transition-state theory on optB88-vdW//r2SCAN+rVV10 predicts that tetrakis(dimethylamido)hafnium adsorbed on a full inhibitor layer of dichlorodimethylsilane (bound by SiMe2Cl2 → SiC2H6* + 2 Cl*; 2.0 per nm²), less one molecule per cell, on bare W(110) (1.48 nm² cell) (remark: not checked against measurements; with estimated vibrations) has an activation energy for molecular desorption from the Arrhenius equation at 250 °C of 1.01 eV, a log10 of the rate coefficient for molecular desorption in s⁻¹ at 150 °C of 7.1, a log10 of the rate coefficient for molecular desorption in s⁻¹ at 250 °C of 9.4 and a log10 of the rate coefficient for molecular desorption in s⁻¹ at 350 °C of 10.9. transition-state theory on rev-vdW-DF2//r2SCAN+rVV10 predicts that HfCl4 adsorbed on a full inhibitor layer of 1,2,4-triazole (bound by triazole + OH* → C2H2N3* + H2O; 4.2 per nm²), less one molecule per cell, on amorphous HfO2 with 6.7 OH per nm² (1.19 nm² cell) (remark: not checked against measurements; one patch of a glass that a learned potential made; the adsorbed precursor has a lower state, perhaps behind a barrier; with estimated vibrations) has an activation energy for molecular desorption from the Arrhenius equation at 250 °C of 1.22 eV, a log10 of the rate coefficient for molecular desorption in s⁻¹ at 150 °C of 3.0, a log10 of the rate coefficient for molecular desorption in s⁻¹ at 250 °C of 5.8 and a log10 of the rate coefficient for molecular desorption in s⁻¹ at 350 °C of 7.6. transition-state theory on r2SCAN+rVV10 gives tricarbonyl(trimethylenemethane)ruthenium adsorbed on a full inhibitor layer of (dimethylamino)trimethylsilane (bound by SiMe3(NMe2) → SiC3H9* + C2H6N*; 0.7 per nm²) on dehydrated surface of amorphous SiO2 bearing strained, exposed Si centers and 1.4 free OH groups per square nanometer (A = 1.45 nm² per cell) (remark: not checked against measurements; one patch of a glass that a learned potential made; the slab has a lower form; with estimated vibrations) an activation energy for molecular desorption from the Arrhenius equation at 250 °C of 0.64 eV, a log10 of the attempt frequency for molecular desorption in s⁻¹ at 250 °C of 17.6, a log10 of the rate coefficient for molecular desorption in s⁻¹ at 150 °C of 9.9, a log10 of the rate coefficient for molecular desorption in s⁻¹ at 250 °C of 11.4 and a log10 of the rate coefficient for molecular desorption in s⁻¹ at 350 °C of 12.4. transition-state theory on optB88-vdW//r2SCAN+rVV10 predicts that bis(ethylcyclopentadienyl)ruthenium adsorbed on a full inhibitor layer of CF3C2H4SH (bound by CF3C2H4SH → C3H4SF3* + ½ H2; 5.6 per nm²), less one molecule per cell, on clean (100) surface of TiN (A = 1.78 nm² per cell) (remark: not checked against measurements; with estimated vibrations) has an activation energy for molecular desorption from the Arrhenius equation at 250 °C of 0.84 eV, a log10 of the rate coefficient for molecular desorption in s⁻¹ at 150 °C of 8.3, a log10 of the rate coefficient for molecular desorption in s⁻¹ at 250 °C of 10.2 and a log10 of the rate coefficient for molecular desorption in s⁻¹ at 350 °C of 11.5. transition-state theory on r2SCAN+rVV10 predicts that tricarbonyl(trimethylenemethane)ruthenium adsorbed on a full inhibitor layer of pinacolborane (bound by HBpin → BC6H12O2* + ½ H2; 2.5 per nm²), less one molecule per cell, on clean Ru(0001) surface (A = 1.57 nm² per cell) (remark: not checked against measurements; with estimated vibrations) has an activation energy for molecular desorption from the Arrhenius equation at 250 °C of 4.11 eV, a log10 of the attempt frequency for molecular desorption in s⁻¹ at 250 °C of 18.2, a log10 of the rate coefficient for molecular desorption in s⁻¹ at 150 °C of -30.8, a log10 of the rate coefficient for molecular desorption in s⁻¹ at 250 °C of -21.4 and a log10 of the rate coefficient for molecular desorption in s⁻¹ at 350 °C of -15.1. transition-state theory on optB88-vdW//r2SCAN+rVV10 gives bis(2,4-dimethylpentadienyl)ruthenium adsorbed on amorphous Al2O3 with 7.2 OH per nm² (2.22 nm² cell) (remark: not checked against measurements; one patch of a glass that a learned potential made; the slab has a lower form) an activation energy for molecular desorption from the Arrhenius equation at 250 °C of 1.19 eV, a log10 of the rate coefficient for molecular desorption in s⁻¹ at 150 °C of 3.6, a log10 of the rate coefficient for molecular desorption in s⁻¹ at 250 °C of 6.4, a log10 of the rate coefficient for molecular desorption in s⁻¹ at 350 °C of 8.2 and a log10 of the rate coefficient for molecular desorption in s⁻¹ at 450 °C of 9.5.